Calculated properties

dried a-SiO$_2$ substrate with strained Si exposed at the surface and free OH at 1.4 groups/nm², reaction O-H* + GeH4 → O-GeH3* + H2, simulation cell cross-section 1.45 nm² by r²SCAN+rVV10 (remark: one patch of a glass that a learned potential made; the slab has a lower form) -> q$_{Bader}$ of the reacting O atom at the transition state -1.50 e, q$_{Bader}$ of the reacting Ge atom at the transition state 1.57 e